Simulation summary

HSE06 on r2SCAN geometries run on As1 Ga1 in F-43m, Cu_Ga at the As core of the 90° Shockley partial dislocation, Burgers vector 1/6⟨112⟩, line along ⟨110⟩, glide plane (111), core structure: glide set, with the double-period reconstruction, one defect per 16.0 Å of line (remark: not checked against measurements) finished: stable q (core site, E_F − E_V = E_g/2) = -2 e, most stable charge state in the bulk with the Fermi level at mid-gap = -2 e, Fermi level above the bulk VBM at which the defect in the bulk changes between charge states 0 and -1 = 0.12 eV, Fermi level above the bulk VBM at which the defect in the bulk changes between charge states -1 and -2 = 0.49 eV
PBEsol on r2SCAN geometries run on Ga atom inserted into amorphous SiBCN containing 8% H, electron chemical potential at midgap (remark: not checked against measurements; the glass is a bond-switching model; the guest binds to a flaw of the glass in some cells) finished: thermodynamically stable charge state = 1 e
PBEsol on r2SCAN geometries run on interstitial Y impurity in hydrogenated silicon nitride dielectric (amorphous SiN:H, [H] = 20 at.%), electron chemical potential at midgap (remark: not checked against measurements; the glass is a bond-switching model) finished: thermodynamically stable charge state = 1 e
HSE06 on r2SCAN geometries run on an extra Ca atom in amorphous silicon oxycarbide with 9% C and no H, Fermi level at mid-gap (remark: not checked against measurements; the glass is a bond-switching model) finished: thermodynamically stable charge state = 2 e
PBEsol on r2SCAN geometries run on an extra Pb atom in porous organosilicate glass (SiCOH) with two methyl groups to three Si, Fermi level at mid-gap (remark: not checked against measurements; the glass is a bond-switching model; a higher charge may be more stable) finished: thermodynamically stable charge state = 1 e
r2SCAN meta-GGA run on Mg atom inserted into amorphous SiBCN containing 8% H, electron chemical potential at midgap (remark: not checked against measurements; the glass is a bond-switching model; no lower charge was tried; the guest binds to a flaw of the glass in some cells) finished: thermodynamically stable charge state = 0.00 e
DD-PBE0 on r2SCAN geometries run on an extra Ru atom in amorphous Si2N2O, Fermi level at mid-gap (remark: not checked against measurements; a learned potential made the glass; no lower charge was tried; the guest binds to a flaw of the glass in some cells) finished: thermodynamically stable charge state = 0.00 e
r2SCAN+rVV10 on r2SCAN geometries run on interstitial Mg in amorphous GeO₂, electron chemical potential at midgap (remark: not checked against measurements; a learned potential made the glass) finished: thermodynamically stable charge state = 2 e